PBEsol gives polar orthorhombic (Pca21) ZrO2 with Mg on 6.25% of the cation sites and compensating vacancies on 3.12% of the O sites ((001) film at +2% biaxial strain, one quasi-random Zr30Mg2O62 cell) (remark: not checked against measurements) a cell parameter a of 5.332 Å, a b-axis length of 5.157 Å and a lattice parameter c of 5.026 Å. r²SCAN+rVV10 predicts that GaN with 33.3% cation-site Sc doping in the layered-hexagonal (h-BN-type) phase, layers held planar (stress-free, one quasi-random Ga32Sc16N48 cell) has a cell parameter a of 3.451 Å and a lattice parameter c of 4.541 Å. LDA predicts that La-substituted wurtzite Al₀.₇₅Sc₀.₂₅N (4.17% cation-site substitution) (stress-free, one quasi-random Al34Sc12La2N48 cell) (remark: not checked against measurements) has a cell parameter a of 3.233 Å and a lattice parameter c of 5.004 Å. r²SCAN predicts that wurtzite ZnO with Ca on 8.33% of the cation sites ((0001) film at -1% biaxial strain, one quasi-random Zn44Ca4O48 cell) (remark: not checked against measurements) has a cell parameter a of 3.249 Å and a lattice parameter c of 5.285 Å. PBEsol predicts that NdLuO₃ perovskite (stress-free, space group Pnma, pseudocubic axes a ≤ b ≤ c) has a lattice parameter along the a axis of 4.098 Å, a cell length b of 4.098 Å, a c of 4.116 Å and a formula-unit volume of 69.08 Å3. r²SCAN predicts that polar Pca2₁ HfO₂ with cation-site fractions of 12.5% Lu and 12.5% Ta (stress-free, one quasi-random Hf24Lu4Ta4O64 cell) (remark: not checked against measurements) has a cell parameter a of 5.254 Å, a b-axis length of 5.037 Å and a lattice parameter c of 5.070 Å. When TaNi3 (I4/mmm) is measured, a = 3.627, c = 7.455 Å (D022). r²SCAN predicts that TiAl3-type TaNi₃ has a unit-cell edge length a of 3.599 Å and a c of 7.415 Å. LDA gives rock-salt Al₀.₆₇Sc₀.₃₃N with 18.8% Ti substitution and 6.25% compensating cation vacancies (both per cation site) (stress-free, one quasi-random Al20Sc16Ti9N48 cell) (remark: not checked against measurements) a cell parameter a of 4.212 Å. r²SCAN+rVV10 gives GaN with 33.3% cation-site Y doping in the layered-hexagonal (h-BN-type) phase, layers held planar (clamped to the wurtzite phase's (0001) plane at -1% biaxial strain, one quasi-random Ga32Y16N48 cell) (remark: not checked against measurements) a cell parameter a of 3.364 Å and a lattice parameter c of 5.344 Å. LDA predicts that rock salt GaN with Sc on 20.8% of the cation sites (stress-free, one quasi-random Ga38Sc10N48 cell) has a cell parameter a of 4.242 Å. PBEsol predicts that rock-salt MgO with 4 Be for Mg in 16 formula units (one quasi-random cell, stress-free, space group P1, pseudocubic axes a ≤ b ≤ c) (remark: not checked against measurements) has a lattice parameter along the a axis of 4.163 Å, a cell length b of 4.168 Å, a c of 4.197 Å, a formula-unit volume of 18.19 Å3 and a largest departure of a unit-cell angle from 90° of 1.4 deg. r²SCAN+rVV10 predicts that polar orthorhombic (Pca21) Hf0.5Zr0.5O2 with La on 6.25% of the cation sites and compensating vacancies on 1.56% of the O sites ((001) film at -1% biaxial strain, one quasi-random Hf15Zr15La2O63 cell) (remark: not checked against measurements) has a cell parameter a of 5.228 Å, a b-axis length of 5.015 Å and a lattice parameter c of 5.143 Å. PBEsol gives an anatase TiO₂ supercell of 12 formula units with 2 Ti replaced by Gd and 1 O vacancy (lowest arrangement found, stress-free, space group P1, the ideal anatase cell's axes a ≤ b) (remark: not checked against measurements; the anatase cell is partly reconstructed) a lattice parameter along the a axis of 3.607 Å, a cell length b of 3.627 Å, a c of 10.736 Å, a formula-unit volume of 34.14 Å3 and a largest departure of a unit-cell angle from 90° of 12.8 deg. Experimentally, SrPt2 (Fd-3m) has a = 7.761 Å (MgCu2 type). r²SCAN gives C15 SrPt₂ a unit-cell edge length a of 7.820 Å. LDA predicts that wurtzite AlN with In on 8.33% of the cation sites and Lu on 8.33% of the cation sites (stress-free, one quasi-random Al40In4Lu4N48 cell) (remark: not checked against measurements) has a cell parameter a of 3.170 Å and a lattice parameter c of 5.044 Å. r²SCAN+rVV10 gives cubic zinc-blende Ga₀.₇₅Sc₀.₂₅N with 8.33% of the cations substituted by B (stress-free, one quasi-random Ga32Sc12B4N48 cell) (remark: not checked against measurements) a cell parameter a of 4.530 Å.